First-principles data

According to LDA, Mg5S3SeTe [Imm2] has a volume of 24.9 Å³/atom.

At the BEEF-vdW level, rhombohedral Pb<sub>4</sub>Se<sub>3</sub>Te [R3m] shows a volume of 42.3 Å³/atom.

According to WC, orthorhombic Li<sub>2</sub>PbGeSe<sub>2</sub>S<sub>2</sub> [Fmm2] has a volume of 21.9 Å³/atom.

At the r2SCAN+rVV10 level, cubic MnGa [P2<sub>1</sub>3] shows a volume of 14.3 Å³/atom.

According to PBEsol, SnSi5 [I-4m2] has a volume of 22.1 Å³/atom.

At the PBEsol level, cubic NbCoNiAl [F-43m] shows a volume of 12.9 Å³/atom.

According to r2SCAN+D3(BJ)-ATM, LaZrSbO6 [P312] has a volume of 14.4 Å³/atom.

At the PBEsol level, CaHSCl [P63mc] shows a volume of 23.4 Å³/atom.

According to r²SCAN, hexagonal Y<sub>3</sub>Cu<sub>3</sub>SiGe<sub>2</sub> [P-62m] has a volume of 18.4 Å³/atom.

At the HISS level, hexagonal Ti<sub>3</sub>Co<sub>2</sub>Ir<sub>3</sub> [P-62m] (uniaxial strain ε = -1.2% along [0001]) shows a volume of 13.3 Å³/atom.

At the r2SCAN+rVV10 level, rhombohedral Cr<sub>3</sub>N<sub>2</sub> [R-3m] (uniaxial strain ε = -0.8% along [1-100]) shows a volume of 8.6 Å³/atom.

According to HSE06, tetragonal LaIrSiP [P4/nmm] has a volume of 19.8 Å³/atom.